First-principles data

r2SCAN-L run on TaMo3Se8 in Pm, sheet, 2 layers finished: density of states within about 0.2 eV of the Fermi level = 0.357 states/eV per atom
r2SCAN meta-GGA run on AuAl in P4/nmm, (001) surface, 10.5 Å film finished: mean distance to the nearest neighbour = 2.549 Å, distance between the film's outermost nuclei = 8.428 Å, shortest distance between two atoms = 2.481 Å
HSE06 hybrid DFT run on (11-20) SnGeSiO6 surface in P312, 7.2-Å-thick slab (remark: doubtful: the cells may differ in a second way, such as a distortion that only some of them made, so their differences needn't come from the stated change) finished: surface energy = 1.47 J/m2
HSE06 hybrid DFT run on (001) HfTiS4 surface in P21, 12.2-Å-thick slab finished: computed band gap = 1.49 eV
r2SCAN meta-GGA run on In7As3Sb4 in Cm, point defect V_In[0] (site 6 of 7), 42-site supercell finished: mean outward shift of the defect site's first shell of neighbours = -0.453 Å, largest shift of a host atom = 0.477 Å
SCAN+rVV10 run on (110) Rb4KF5 surface in I4/m, 12.4-Å-thick slab finished: ionization potential = 5.80 eV
HSE06 hybrid DFT run on Ga4N3P in Pmn21, neutral Ga vacancy (site 3 of 3), 32-atom cell finished: computed widest gap near the Fermi level = 1.039 eV, computed gap between filled and empty levels = 0.874 eV, net spin moment of the cell = 3 μB, largest spin moment on one atom = 0.632 μB
HSE06 hybrid DFT run on β-MoB2 in R-3m, point defect Fe_Mo, sublattice concentration 1/8 finished: substitution energy = 3.18 eV
PET-OMat-S+D3(BJ) (machine-learned potential) run on Rb3RhH6 in Fm-3m (remark: without LO-TO splitting) finished: highest zone-center phonon = 1906 cm-1
GGA-PBEsol run on (010) NiAu5In4 surface in C2/m, 8.0-Å-thick slab finished: surface energy = 0.83 J/m2
SevenNet-0 (machine-learned potential) run on SrCa4Bi2O2 in Pmm2 finished: volume = 25.9 Å³/atom
SCAN run on Co3Ga in Pm-3m finished: computed band gap = 0.00 eV
SevenNet-0 (machine-learned potential) run on TaNb3Zn4 in I4mm (remark: doubtful: it relaxed to a cell whose proportions differ from the given one's by over 8%) finished: volume = 16.9 Å³/atom
HSE06 hybrid DFT run on (100) Ga3Al2As2Sb3 surface in I-4m2, 6.3-Å-thick slab (remark: doubtful: the cells may differ in a second way, such as a distortion that only some of them made, so their differences needn't come from the stated change) finished: electron affinity = 4.61 eV
GGA-PBEsol run on Y5SbSe4 in C2/m, point defect Cl_Se (site 2 of 2), sublattice concentration 1/20 finished: density of states within about 0.4 eV of the Fermi level = 0.483 states/eV per atom
PET-OMat-S (machine-learned potential) run on MgAg5Zn2 in I4/mcm, point defect Ag_Mg[0], relative to the pure elements, supercell of 32 atoms finished: formation energy = 0.55 eV
PET-OMat-S (machine-learned potential) run on LaTeCl in P4/nmm finished: volume = 28.8 Å³/atom
r2SCAN meta-GGA run on Cu2HgSnTe4 in I-42m, point defect Ge_Hg, sublattice concentration 1/4 finished: lattice constant a = 6.311 Å, lattice constant c = 12.22 Å, mean distance from the doped site to its 4 nearest neighbours = 2.834 Å, change in volume per atom = 0.030 %
HSE06 hybrid DFT run on Mo2C, slab cut parallel to the (11-20) plane, ca. 10 Å thick, outermost molybdenum exchanged for chromium (remark: doubtful: the result may owe much to the strain of another method's geometry) finished: largest spin moment on one atom = 2.706 μB
rMS-RPBEl run on TaRu6Ga5 in Cmmm finished: computed band gap = 0.00 eV
rVV10 run on TaW2SnS8 in Cm, atomically thin sheet, 2L finished: cleavage energy = 0.46 J/m2
r2SCAN+D3(BJ) run on Ti2PdS6 in P-1, atomically thin sheet, 1L finished: formation energy = -0.99 eV/atom
GGA-PBEsol run on (11-20) GdCuO2 surface in R-3m, 7.2-Å-thick slab finished: surface energy = 0.91 J/m2
HSEsol run on (100) Pd5Au4Ag2 surface in P-1, 9.5-Å-thick slab finished: density of states within about 0.2 eV of the Fermi level = 0.280 states/eV per atom